- removal of GeH3 from gaseous Ta(GeH3)Cl4 to leave TaCl4: PBE0-D3(BJ)//ωB97X-D3(BJ) (remark: not checked against measurements) dissociation energy at 0 K 1.81 eV
- reaction RuF(g) → Ru(g) + F(g): r2SCAN-D4//ωB97X-D3(BJ) (remark: not checked against measurements; includes a large, rough spin-orbit shift; an atom's spin-orbit lowering may be too small) dissociation energy at 0 K 4.38 eV
- the gas-phase dissociation C5F12 → CF3CFCF2CF2CF3 + F, parent molecule: perfluoropentane: ωB97M-V//ωB97X-D3(BJ) (remark: not checked against measurements) dissociation energy at 0 K 4.91 eV
- the gas-phase dissociation AlHMeCl → AlHMe + Cl: CCSD(T)//ωB97X-D3(BJ) (remark: not checked against measurements) dissociation energy at 0 K 5.21 eV
- the gas-phase dissociation Nb(NtBu)F3 → Nb(NtBu)F2 + F: PBE0-D3(BJ)//ωB97X-D3(BJ) (remark: not checked against measurements) dissociation energy at 0 K 6.07 eV
- H atom loss from gaseous SnHBr to form SnBr: PBE0-D3(BJ)//ωB97X-D3(BJ) (remark: not checked against measurements) dissociation energy at 0 K 2.40 eV
- the gas-phase dissociation Si(O)H → SiH + O: PBE0-D3(BJ)//ωB97X-D3(BJ) (remark: not checked against measurements) dissociation energy at 0 K 5.90 eV
- gas-phase dissociation GaMe3(AsH3) → GaMe3 + AsH3: PBE0-D3(BJ)//ωB97X-D3(BJ) (remark: not checked against measurements) dissociation energy at 0 K 0.27 eV
- the gas-phase dissociation C2HCl3 → CCl2 + CHCl, parent molecule: trichloroethylene: CCSD(T)//ωB97X-D3(BJ) (remark: not checked against measurements; a ground state's spin is unsure; spin-contaminated) dissociation energy at 0 K 5.74 eV
- F atom loss from gaseous GaFBr2 to form GaBr2: r2SCAN-D4//ωB97X-D3(BJ) (remark: not checked against measurements) dissociation energy at 0 K 5.04 eV
- the gas-phase dissociation AlClBr2 → AlClBr + Br: r2SCAN-D4//ωB97X-D3(BJ) (remark: not checked against measurements) dissociation energy at 0 K 4.16 eV
- the gas-phase dissociation Mo(MeCp)(CO)2 → Mo(CO)2 + MeCp: ωB97M-V//ωB97X-D3(BJ) (remark: not checked against measurements; a ground state's spin is unsure) dissociation energy at 0 K 4.45 eV